Q: What does r2SCAN meta-GGA give for an O vacancy with added F near the interface of SiO2 on Si0.75Ge0.25(001) strained to Si (5.6 Å into the amorphous SiO2 from interface 1) (remark: one site in one model; not checked against measurements)?
A: The binding energy of F relative to an interstitial F 5.3 Å into the amorphous SiO2, E_F at the valence-band maximum of Si0.75Ge0.25 (positive = bound) is 1.75 eV, the F binding energy, E_F at the center of the Si0.75Ge0.25 band gap, reference interstitial F 5.3 Å into amorphous SiO2, positive when bound is 1.18 eV and the F passivation (binding) energy vs. interstitial F at 5.3 Å depth in amorphous SiO2, E_C − E_F = 0 in Si0.75Ge0.25, positive if bound is 0.70 eV.